Relaxed structures from a DFT study of these cases:
- H2 adsorbed on a full inhibitor layer of aniline (bound by aniline + OH* → C6H6N* + H2O; 3.8 per nm²) on a disordered RuO2 layer on Ru(0001), with 3.8 OH per nm² (a model of ruthenium's native oxide)
- the reaction C6H6N* + H2 → aniline + H* at a full inhibitor layer of aniline (bound by aniline + OH* → C6H6N* + H2O; 3.8 per nm²) on a disordered RuO2 layer on Ru(0001), with 3.8 OH per nm² (a model of ruthenium's native oxide)

They can include metastable forms and reference structures, such as a clean host or a free molecule. Learned potentials proposed many of the starting structures, and made any amorphous part.

A slab (C36H36N6O29Ru91, net moment 3.4 μB), relaxed in r2SCAN+rVV10 with the first 25 atoms held:
198
Lattice="13.485 0 0 -6.7425 11.6784 0 0 0 30" pbc="T T F"
Ru 1.348 0.779 6
Ru 4.045 0.779 6
Ru 6.742 0.779 6
Ru 9.439 0.779 6
Ru 12.136 0.779 6
Ru 0 3.114 6
Ru 2.697 3.114 6
Ru 5.394 3.114 6
Ru 8.091 3.114 6
Ru 10.788 3.114 6
Ru -1.349 5.45 6
Ru 1.348 5.45 6
Ru 4.045 5.45 6
Ru 6.742 5.45 6
Ru 9.439 5.45 6
Ru -2.697 7.786 6
Ru 0 7.786 6
Ru 2.697 7.786 6
Ru 5.394 7.786 6
Ru 8.091 7.786 6
Ru -4.046 10.121 6
Ru -1.349 10.121 6
Ru 1.348 10.121 6
Ru 4.045 10.121 6
Ru 6.742 10.121 6
Ru 5.378 1.556 8.044
Ru -1.351 3.901 8.038
Ru 1.339 3.898 8.021
Ru 4.033 3.901 8.044
Ru 6.743 3.873 8.038
Ru 9.425 3.879 8.012
Ru -2.678 6.229 8.026
Ru -0.023 6.248 8.034
Ru 2.724 6.241 8.044
Ru 8.085 6.248 8.048
Ru -1.356 8.567 8.045
Ru 1.355 8.57 8.032
Ru 6.744 8.558 8.029
Ru -5.377 10.917 8.041
Ru -2.707 10.906 8.038
Ru 0.005 1.542 8.074
Ru 8.1 1.546 8.076
Ru 10.797 1.535 8.057
Ru 2.679 1.562 8.077
Ru 5.405 6.226 8.061
Ru -4.043 8.552 8.059
Ru 4.081 8.589 8.087
Ru -0.003 10.895 8.052
Ru 2.712 10.873 8.077
Ru 5.392 10.916 8.07
Ru 9.448 5.436 10.032
Ru 1.335 5.522 10.019
Ru 6.681 0.755 10.117
Ru 5.446 3.07 10.104
Ru 10.707 3.056 10.052
Ru -0.047 3.185 10.069
Ru 2.577 3.165 10.14
Ru 6.781 5.368 10.088
Ru 4.091 5.468 10.133
Ru -2.699 7.726 10.108
Ru -0.021 7.806 10.1
Ru 2.771 7.794 10.109
Ru 1.251 10.043 10.128
Ru -3.968 10.073 10.119
Ru -1.303 10.15 10.126
Ru 6.819 10.214 10.054
Ru 1.328 0.819 10.188
Ru 9.461 0.826 10.173
Ru 12.182 0.849 10.214
Ru 4.031 0.872 10.162
Ru 8.093 3.02 10.186
Ru -1.308 5.456 10.191
Ru 5.424 7.704 10.187
Ru 8.157 7.784 10.161
Ru 4.232 10.075 10.287
O 2.575 10.759 11.4
O 9.476 2.379 11.612
O -0.722 4.242 11.756
O 9.525 5.096 11.936
O -2.912 9.839 11.889
O 6.5 0.749 12.038
O 1.141 6.036 11.978
O 4.018 1.383 12.083
O 2.221 3.407 12.104
O 6.909 4.854 12.099
O 2.939 7.975 12.09
O 1.323 1.001 12.241
O 12.004 1.241 12.171
O 4.046 5.35 12.247
O 5.615 7.465 12.158
O 8.386 7.62 12.206
Ru 6.813 8.969 12.246
O 5.062 10.013 12.231
Ru 4.15 3.334 12.306
Ru 6.482 11.447 12.39
Ru 6.655 2.738 12.453
Ru -3.888 11.555 12.45
Ru -0.327 7.425 12.615
Ru 1.59 9.348 12.624
Ru -2.17 5.451 12.745
Ru -3.05 7.987 12.681
Ru -0.94 10.479 12.721
O -5.455 10.328 12.928
Ru 0.857 4.48 13.119
Ru 8.217 5.791 13.253
Ru 5.701 5.904 13.342
Ru 2.596 6.411 13.256
O -1.422 8.685 13.52
Ru 9.122 2.951 13.556
O 5.387 3.793 13.715
O 10.94 3.783 13.665
O 0.656 10.583 13.692
H 7.712 0.84 13.776
O -0.544 5.796 13.778
O 1.198 7.824 13.802
O 0.127 2.98 13.91
O -3.442 6.466 13.863
H 4.39 7.959 13.982
N -2.53 11.279 14.017
N 7.489 1.794 14.086
Ru 11.982 2.107 14.14
O 10.131 1.522 14.198
H 4.591 0.503 14.307
N 12.581 0.11 14.408
N 4.274 7.019 14.371
H -4.422 9.369 14.359
H 4.965 11.259 14.415
H 3.021 4.132 14.513
O 8.336 4.29 14.523
O 7.014 6.676 14.49
N 2.26 4.812 14.585
C -3.651 9.391 15.122
C -2.714 10.43 15.134
H 1.318 1.297 15.205
C 7.246 1.733 15.481
C 6.63 11.404 15.503
H 5.923 3.406 15.601
H 10.534 4.583 15.64
H 2.847 8.84 15.635
H 8.553 0.038 15.672
H 0.614 6.602 15.731
C 1.032 0.459 15.834
C 4.131 7.12 15.779
C 1.779 4.805 15.914
N 11.968 2.345 16.052
H -4.426 7.676 16.122
H 5.362 9.75 16.051
C 7.914 0.731 16.203
C 6.425 2.634 16.161
H 5.366 5.427 16.228
C -3.69 8.47 16.163
C -1.863 10.565 16.234
C 3.347 8.15 16.309
C 6.243 10.329 16.31
H -1.135 11.367 16.252
H 2.859 3.01 16.392
C 0.894 5.781 16.376
H -0.932 1.647 16.509
C 10.475 4.177 16.639
C 4.734 6.206 16.638
C 2.155 3.754 16.756
C 1.742 0.143 16.984
C 11.213 3.023 16.962
H 2.625 0.716 17.242
C -2.808 8.575 17.227
H 9.098 5.65 17.321
C -1.907 9.64 17.265
C 6.257 2.517 17.535
C 6.963 10.018 17.453
C 7.767 0.651 17.579
C 9.689 4.786 17.6
C 0.372 5.676 17.656
C 3.174 8.26 17.68
C -5.405 10.772 17.803
H 5.599 3.212 18.046
C 1.628 3.66 18.035
C 4.548 6.319 18.011
H -0.327 6.429 18.002
H -2.83 7.846 18.029
H 2.554 9.056 18.076
H 6.645 9.183 18.068
H -1.22 9.747 18.097
H 1.566 11.567 18.127
C 6.929 1.535 18.252
C 11.181 2.547 18.296
C 0.728 4.619 18.488
C 3.77 7.343 18.538
H 11.765 1.668 18.55
H 1.916 2.834 18.674
H 5.022 5.604 18.673
H -4.839 10.53 18.693
C 9.643 4.296 18.903
C 10.408 3.179 19.247
H 6.808 1.462 19.326
H 0.303 4.54 19.481
H 9.019 4.777 19.646
H 3.625 7.422 19.609
H 10.385 2.796 20.26

A slab (C36H38N6O29Ru91, net moment 2.5 μB), relaxed in r2SCAN+rVV10 with the first 25 atoms held:
200
Lattice="13.485 0 0 -6.7425 11.6784 0 0 0 30" pbc="T T F"
Ru 1.348 0.779 6
Ru 4.045 0.779 6
Ru 6.742 0.779 6
Ru 9.439 0.779 6
Ru 12.136 0.779 6
Ru 0 3.114 6
Ru 2.697 3.114 6
Ru 5.394 3.114 6
Ru 8.091 3.114 6
Ru 10.788 3.114 6
Ru -1.349 5.45 6
Ru 1.348 5.45 6
Ru 4.045 5.45 6
Ru 6.742 5.45 6
Ru 9.439 5.45 6
Ru -2.697 7.786 6
Ru 0 7.786 6
Ru 2.697 7.786 6
Ru 5.394 7.786 6
Ru 8.091 7.786 6
Ru -4.046 10.121 6
Ru -1.349 10.121 6
Ru 1.348 10.121 6
Ru 4.045 10.121 6
Ru 6.742 10.121 6
Ru 5.379 1.556 8.044
Ru -1.351 3.901 8.037
Ru 1.34 3.898 8.021
Ru 4.032 3.901 8.044
Ru 6.742 3.873 8.036
Ru 9.425 3.879 8.011
Ru -2.677 6.229 8.025
Ru -0.022 6.248 8.035
Ru 2.724 6.241 8.046
Ru 8.085 6.249 8.046
Ru -1.355 8.568 8.045
Ru 1.356 8.57 8.035
Ru 6.744 8.556 8.03
Ru -5.378 10.917 8.041
Ru -2.706 10.905 8.038
Ru 0.005 1.542 8.074
Ru 8.1 1.545 8.077
Ru 10.797 1.535 8.058
Ru 2.679 1.562 8.077
Ru 5.404 6.226 8.061
Ru -4.043 8.552 8.057
Ru 4.081 8.588 8.088
Ru -0.003 10.895 8.053
Ru 2.712 10.873 8.077
Ru 5.392 10.915 8.069
Ru 9.449 5.438 10.03
Ru 1.335 5.522 10.021
Ru 6.68 0.755 10.119
Ru 5.449 3.07 10.103
Ru 10.706 3.057 10.051
Ru -0.048 3.187 10.069
Ru 2.576 3.165 10.142
Ru 6.781 5.368 10.085
Ru 4.091 5.468 10.134
Ru -2.698 7.727 10.105
Ru -0.023 7.806 10.103
Ru 2.774 7.793 10.114
Ru 1.252 10.043 10.129
Ru -3.966 10.073 10.117
Ru -1.304 10.15 10.129
Ru 6.818 10.211 10.054
Ru 1.326 0.82 10.19
Ru 9.462 0.827 10.176
Ru 4.029 0.87 10.16
Ru 12.181 0.851 10.21
Ru 8.093 3.019 10.185
Ru -1.31 5.456 10.187
Ru 5.426 7.705 10.188
Ru 8.157 7.784 10.16
Ru 4.231 10.076 10.286
O 2.576 10.757 11.402
O 9.474 2.388 11.605
O -0.722 4.249 11.761
O 9.535 5.099 11.931
O -2.915 9.836 11.889
O 6.494 0.75 12.041
O 1.141 6.044 11.983
O 4.013 1.389 12.077
O 2.219 3.412 12.104
O 6.915 4.85 12.093
O 2.946 7.967 12.1
O 1.321 1.009 12.24
O 12.013 1.249 12.162
O 4.047 5.352 12.249
O 5.618 7.465 12.161
O 8.392 7.616 12.204
Ru 6.818 8.969 12.248
O 5.066 10.015 12.23
Ru 4.151 3.338 12.303
Ru 6.656 2.741 12.449
Ru 6.484 11.451 12.387
Ru -3.89 11.558 12.439
Ru -0.327 7.433 12.627
Ru 1.594 9.344 12.625
Ru -2.164 5.456 12.747
Ru -3.045 7.983 12.677
Ru -0.942 10.48 12.732
O -5.454 10.332 12.933
Ru 0.855 4.483 13.117
Ru 8.225 5.781 13.252
Ru 5.709 5.897 13.34
Ru 2.597 6.404 13.265
O -1.428 8.691 13.535
Ru 9.108 2.98 13.565
O 5.391 3.798 13.715
O 10.934 3.791 13.675
O 0.66 10.582 13.689
H 7.727 0.853 13.768
O -0.542 5.799 13.783
O 1.202 7.825 13.811
O 0.12 2.976 13.909
O -3.442 6.471 13.865
H 4.398 7.939 14.025
N -2.531 11.304 14.01
O 10.122 1.53 14.149
N 7.49 1.802 14.085
Ru 11.976 2.112 14.141
H 4.585 0.539 14.274
H -4.339 9.313 14.311
N 12.537 0.108 14.39
N 4.284 6.988 14.388
H 4.911 11.275 14.35
H 3.026 4.116 14.501
O 7.019 6.678 14.48
O 8.33 4.302 14.559
N 2.264 4.795 14.585
C -3.652 9.433 15.142
C -2.769 10.52 15.163
H 1.256 1.239 15.315
C 7.235 1.72 15.476
C 6.523 11.371 15.516
H 5.942 3.415 15.614
H 10.623 4.667 15.636
H 1.754 11.668 15.646
H 0.584 6.539 15.735
H 2.817 8.709 15.732
C 4.173 7.046 15.804
C 0.917 0.404 15.919
C 1.792 4.772 15.917
H 0.469 9.016 15.887
N 11.927 2.339 16.049
H 5.193 9.743 15.972
C 7.876 0.692 16.185
C 6.429 2.628 16.166
H 5.496 5.402 16.186
H -4.441 7.752 16.18
C -3.751 8.586 16.235
C 6.068 10.299 16.289
C -2.054 10.786 16.332
H 2.918 3.003 16.397
C 0.886 5.728 16.381
C 3.363 8.029 16.378
H -1.377 11.631 16.364
H 12.449 1.598 16.513
C 10.536 4.258 16.631
C 4.838 6.141 16.626
H 0.439 9.046 16.63
C 2.198 3.733 16.759
C 11.199 3.058 16.951
C 1.542 0.073 17.112
H 9.252 5.81 17.318
H 2.414 0.632 17.429
C -2.995 8.823 17.376
C -2.168 9.941 17.425
C 6.253 2.495 17.536
C 6.708 9.969 17.474
C 7.72 0.593 17.558
C 9.783 4.906 17.593
C 0.372 5.616 17.663
C 3.223 8.104 17.754
C -5.675 10.705 17.897
C 1.68 3.635 18.042
C 4.688 6.219 18.005
H -0.345 6.352 18.009
H 5.606 3.194 18.055
H 6.335 9.138 18.062
H 1.494 11.483 18.094
C 6.902 1.487 18.241
H -3.068 8.156 18.227
H 2.58 8.863 18.184
C 11.122 2.573 18.279
H -1.584 10.153 18.315
H 11.645 1.656 18.531
C 0.759 4.571 18.497
H 5.216 5.515 18.638
C 3.882 7.196 18.576
H 1.994 2.821 18.687
H -5.175 10.454 18.824
C 9.694 4.41 18.891
C 10.381 3.244 19.23
H 6.774 1.401 19.314
H 0.342 4.486 19.493
H 9.096 4.925 19.633
H 3.765 7.248 19.652
H 10.324 2.852 20.239

A slab (C36H38N6O29Ru91, net moment 2.3 μB), relaxed in r2SCAN+rVV10 with the first 25 atoms held:
200
Lattice="13.485 0 0 -6.7425 11.6784 0 0 0 30" pbc="T T F"
Ru 1.348 0.779 6
Ru 4.045 0.779 6
Ru 6.742 0.779 6
Ru 9.439 0.779 6
Ru 12.136 0.779 6
Ru 0 3.114 6
Ru 2.697 3.114 6
Ru 5.394 3.114 6
Ru 8.091 3.114 6
Ru 10.788 3.114 6
Ru -1.349 5.45 6
Ru 1.348 5.45 6
Ru 4.045 5.45 6
Ru 6.742 5.45 6
Ru 9.439 5.45 6
Ru -2.697 7.786 6
Ru 0 7.786 6
Ru 2.697 7.786 6
Ru 5.394 7.786 6
Ru 8.091 7.786 6
Ru -4.046 10.121 6
Ru -1.349 10.121 6
Ru 1.348 10.121 6
Ru 4.045 10.121 6
Ru 6.742 10.121 6
Ru 5.378 1.557 8.046
Ru -1.35 3.901 8.037
Ru 1.341 3.897 8.022
Ru 4.033 3.901 8.047
Ru 6.742 3.872 8.039
Ru 9.425 3.879 8.012
Ru -2.678 6.228 8.026
Ru -0.023 6.247 8.034
Ru 2.725 6.241 8.046
Ru 8.085 6.247 8.048
Ru -1.355 8.567 8.043
Ru 1.356 8.57 8.032
Ru 6.744 8.556 8.03
Ru -5.378 10.918 8.04
Ru -2.706 10.907 8.036
Ru 0.006 1.541 8.074
Ru 8.1 1.546 8.076
Ru 10.798 1.535 8.056
Ru 2.681 1.563 8.08
Ru 5.404 6.225 8.063
Ru -4.044 8.551 8.056
Ru 4.081 8.588 8.086
Ru -0.004 10.896 8.052
Ru 2.713 10.873 8.076
Ru 5.393 10.916 8.069
Ru 10.709 3.057 10.049
Ru 9.447 5.435 10.034
Ru 1.335 5.521 10.02
Ru 6.68 0.757 10.12
Ru 5.445 3.071 10.109
Ru -0.046 3.187 10.069
Ru 2.577 3.166 10.147
Ru 6.781 5.369 10.089
Ru 4.09 5.469 10.138
Ru -2.699 7.725 10.103
Ru -0.021 7.808 10.098
Ru 2.772 7.794 10.11
Ru 1.251 10.045 10.126
Ru -3.97 10.073 10.112
Ru -1.305 10.15 10.124
Ru 6.819 10.217 10.053
Ru 1.329 0.82 10.191
Ru 9.462 0.826 10.17
Ru 12.183 0.848 10.213
Ru 4.031 0.874 10.171
Ru 8.092 3.019 10.187
Ru -1.311 5.454 10.19
Ru 5.424 7.704 10.189
Ru 8.157 7.783 10.159
Ru 4.234 10.075 10.285
O 2.581 10.761 11.395
O 9.482 2.375 11.602
O -0.713 4.24 11.757
O 9.522 5.089 11.94
O -2.908 9.828 11.872
O 6.504 0.759 12.042
O 1.142 6.035 11.981
O 4.015 1.393 12.09
O 2.222 3.416 12.114
O 6.907 4.863 12.103
O 2.946 7.966 12.09
O 1.33 1.004 12.242
O 12.014 1.241 12.17
O 5.616 7.468 12.162
O 8.387 7.621 12.205
Ru 6.816 8.97 12.245
O 5.066 10.017 12.231
Ru 4.146 3.35 12.317
O 4.043 5.359 12.261
Ru 6.49 11.448 12.387
Ru -3.88 11.551 12.438
Ru 6.654 2.749 12.456
Ru -0.328 7.425 12.607
Ru 1.599 9.349 12.613
Ru -2.167 5.449 12.744
Ru -3.047 7.984 12.675
Ru -0.933 10.472 12.71
O -5.446 10.327 12.923
Ru 0.851 4.489 13.133
Ru 8.218 5.797 13.257
Ru 5.702 5.908 13.35
Ru 2.587 6.415 13.27
Ru 9.13 2.963 13.539
O -1.42 8.685 13.514
O 5.396 3.798 13.726
O 10.953 3.773 13.657
O 0.662 10.586 13.678
H 7.708 0.855 13.787
O -0.548 5.799 13.779
O 1.196 7.836 13.794
O 0.128 2.977 13.921
O -3.439 6.469 13.862
H 4.388 7.963 13.987
N -2.511 11.256 13.99
N 7.5 1.815 14.092
Ru 11.986 2.099 14.144
O 10.126 1.524 14.167
H 4.614 0.48 14.268
H -4.405 9.349 14.341
N 12.583 0.104 14.408
N 4.267 7.024 14.377
H 4.969 11.249 14.405
O 8.371 4.304 14.527
O 7.014 6.675 14.501
H 2.932 4.176 14.674
N 2.187 4.874 14.654
C -3.652 9.395 15.121
C -2.716 10.435 15.124
H 1.284 1.316 15.239
H 3.524 1.857 15.229
H 4.164 2.212 15.38
C 7.297 1.782 15.491
C 6.624 11.399 15.509
H 6.24 3.631 15.646
H 10.605 4.626 15.639
H 0.663 6.873 15.647
H 2.961 8.944 15.624
H 1.64 11.613 15.65
C 4.104 7.129 15.781
C 1.009 0.471 15.862
C 1.604 4.962 15.948
H 5.379 9.72 16.026
N 11.943 2.323 16.055
H -4.446 7.707 16.149
C 7.865 0.71 16.199
C 6.641 2.795 16.194
H 5.172 5.331 16.237
C -3.711 8.503 16.185
C -1.89 10.603 16.238
H -1.166 11.409 16.25
C 0.801 6.041 16.322
C 3.387 8.21 16.304
C 6.244 10.313 16.304
H 12.486 1.597 16.517
H 2.424 3.075 16.562
C 10.535 4.226 16.639
C 4.605 6.16 16.645
C 1.79 3.905 16.844
C 1.703 0.165 17.024
C 11.21 3.034 16.96
H 2.57 0.753 17.303
H 9.257 5.78 17.331
C -2.854 8.642 17.266
C -1.957 9.709 17.294
C 6.948 10.012 17.46
C 7.769 0.662 17.581
C 6.527 2.718 17.574
C 9.797 4.882 17.606
C 0.178 6.036 17.561
C 3.182 8.318 17.67
H -0.454 6.874 17.831
C -5.443 10.785 17.833
C 4.386 6.269 18.012
H 6.01 3.507 18.106
C 1.161 3.909 18.079
H -2.894 7.937 18.088
H 2.616 9.156 18.06
H 6.632 9.17 18.066
H -1.291 9.843 18.14
H 1.486 11.518 18.117
C 7.091 1.657 18.276
C 11.152 2.559 18.292
C 0.345 4.974 18.443
H 11.682 1.645 18.544
C 3.678 7.346 18.532
H 4.771 5.506 18.678
H -4.892 10.553 18.736
H 1.304 3.071 18.753
C 9.735 4.401 18.912
C 10.428 3.238 19.25
H 7.014 1.615 19.355
H -0.164 4.971 19.399
H 3.505 7.421 19.599
H 9.149 4.923 19.659
H 10.389 2.855 20.263

A slab (C36H36N6O29Ru91, net moment 3.2 μB), relaxed in r2SCAN+rVV10 with the first 25 atoms held:
198
Lattice="13.485 0 0 -6.7425 11.6784 0 0 0 30" pbc="T T F"
Ru 1.348 0.779 6
Ru 4.045 0.779 6
Ru 6.742 0.779 6
Ru 9.439 0.779 6
Ru 12.136 0.779 6
Ru 0 3.114 6
Ru 2.697 3.114 6
Ru 5.394 3.114 6
Ru 8.091 3.114 6
Ru 10.788 3.114 6
Ru -1.349 5.45 6
Ru 1.348 5.45 6
Ru 4.045 5.45 6
Ru 6.742 5.45 6
Ru 9.439 5.45 6
Ru -2.697 7.786 6
Ru 0 7.786 6
Ru 2.697 7.786 6
Ru 5.394 7.786 6
Ru 8.091 7.786 6
Ru -4.046 10.121 6
Ru -1.349 10.121 6
Ru 1.348 10.121 6
Ru 4.045 10.121 6
Ru 6.742 10.121 6
Ru -1.348 3.905 8.039
Ru 1.346 3.892 8.032
Ru 6.739 3.871 8.025
Ru 9.421 3.88 8.03
Ru -2.67 6.227 8.028
Ru -0.031 6.242 8.042
Ru 2.712 6.241 8.041
Ru 5.39 6.236 8.041
Ru 8.091 6.253 8.031
Ru -1.353 8.568 8.042
Ru 1.348 8.573 8.031
Ru 6.743 8.557 8.023
Ru -5.376 10.917 8.037
Ru -2.71 10.906 8.037
Ru 0.008 1.543 8.072
Ru 8.092 1.537 8.076
Ru 10.793 1.532 8.058
Ru 2.684 1.569 8.083
Ru 5.386 1.557 8.054
Ru 4.037 3.895 8.068
Ru -4.042 8.553 8.054
Ru 4.075 8.591 8.085
Ru -0.008 10.906 8.063
Ru 2.706 10.874 8.064
Ru 5.387 10.91 8.062
Ru 6.759 5.388 10.03
Ru 9.437 5.44 10.021
Ru 1.324 5.512 10.027
Ru 6.817 10.201 10.04
Ru 8.094 3.04 10.146
Ru 5.424 3.093 10.109
Ru 10.707 3.051 10.061
Ru -0.049 3.176 10.074
Ru 4.07 5.47 10.118
Ru -2.703 7.725 10.099
Ru -0.021 7.807 10.105
Ru 2.756 7.791 10.106
Ru 1.246 10.044 10.13
Ru -3.968 10.066 10.117
Ru -1.31 10.151 10.128
Ru 1.329 0.808 10.186
Ru 6.682 0.777 10.159
Ru 9.455 0.835 10.181
Ru 12.178 0.844 10.186
Ru 4.041 0.863 10.163
Ru 2.595 3.166 10.183
Ru 5.413 7.71 10.18
Ru 8.154 7.786 10.154
Ru -1.319 5.467 10.259
Ru 4.22 10.08 10.287
O 2.56 10.732 11.41
O 9.459 2.352 11.583
O -0.783 4.154 11.774
O 9.461 5.056 11.913
O -2.929 9.771 11.888
O 6.801 4.954 11.969
O 1.101 5.927 11.997
O 6.563 0.792 12.098
O 12.046 1.24 12.115
O 4.048 1.329 12.078
O 2.235 3.347 12.139
O 5.59 7.477 12.149
O 2.91 7.908 12.083
O 1.354 0.969 12.24
O 4.026 5.28 12.227
O 8.377 7.612 12.208
Ru 6.81 8.965 12.227
O 5.073 10.018 12.219
Ru 4.192 3.249 12.38
Ru 6.516 11.438 12.372
Ru -3.87 11.509 12.452
Ru -0.363 7.334 12.604
Ru 1.563 9.278 12.608
Ru -3.066 7.91 12.67
Ru -0.958 10.418 12.721
Ru -2.247 5.346 12.768
O -5.446 10.292 12.944
Ru 6.752 2.641 12.962
Ru 0.802 4.381 13.162
Ru 8.131 5.755 13.152
Ru 2.571 6.331 13.243
Ru 5.66 5.897 13.298
O -1.446 8.62 13.509
Ru 9.34 2.458 13.729
O 0.63 10.494 13.704
O 10.831 3.724 13.79
O 5.388 3.835 13.784
O -0.602 5.716 13.785
O -3.512 6.393 13.849
O 1.163 7.747 13.78
O 8.004 3.926 13.89
H 4.327 7.933 13.885
O 10.192 0.832 14.034
O 0.015 2.913 14.017
N -2.498 11.266 14.003
H 7.623 0.509 14.113
Ru 11.828 1.973 14.068
H 4.627 0.508 14.227
N 4.239 7.018 14.338
N 12.655 0.055 14.379
N 7.549 1.5 14.398
H -4.309 9.296 14.416
H 5.079 11.147 14.404
H 2.992 4.038 14.468
O 7.032 6.561 14.479
N 2.253 4.738 14.577
H 1.325 1.403 15.19
C -3.62 9.46 15.238
C -2.715 10.524 15.188
H 3.002 9.05 15.46
C 6.696 11.465 15.514
H -1.416 4.724 15.559
C 4.117 7.23 15.73
C 7.391 1.601 15.795
H 6.357 3.478 15.773
H 0.818 6.653 15.786
C 1.047 0.589 15.851
C 1.917 4.814 15.944
N 11.527 2.15 15.978
H 5.478 9.788 16.093
H 1.653 11.407 16.11
C 3.439 8.366 16.185
H 5.185 5.464 16.295
C -1.954 10.827 16.319
H -1.264 11.661 16.29
H 11.354 1.247 16.412
C 6.738 2.68 16.396
H 2.975 3.001 16.392
H -4.424 7.858 16.396
C -3.72 8.683 16.382
C 6.313 10.424 16.367
C -1.98 4.517 16.455
C 1.159 5.869 16.451
C 7.899 0.563 16.592
C 4.65 6.335 16.654
C 11.202 3.187 16.798
C 2.367 3.805 16.799
H -2.144 6.564 16.99
C 1.705 0.37 17.051
H 2.55 0.991 17.32
C -2.38 5.548 17.28
C 3.311 8.608 17.543
C -2.937 8.97 17.494
C -2.062 10.051 17.46
C 6.972 10.222 17.568
C 6.572 2.701 17.774
C 0.867 5.904 17.805
H 2.787 9.495 17.881
C -5.449 11.043 17.921
C 7.73 0.603 17.967
C 10.543 2.928 18.022
C 4.51 6.58 18.013
C 2.05 3.839 18.148
H 6.052 3.536 18.23
H 0.287 6.731 18.198
H 6.65 9.418 18.221
H 10.319 1.902 18.292
H -1.456 10.296 18.325
H -3.024 8.37 18.392
C 10.42 5.291 18.465
C 3.846 7.715 18.465
C 7.061 1.667 18.565
H 1.371 11.47 18.576
C 1.299 4.893 18.657
H 4.923 5.877 18.727
H 2.392 3.046 18.802
C 10.154 3.971 18.836
H -4.926 10.89 18.857
H -3.385 6.106 19.103
H 3.742 7.898 19.528
H 6.922 1.689 19.639
H 1.052 4.926 19.711
H 9.63 3.76 19.761
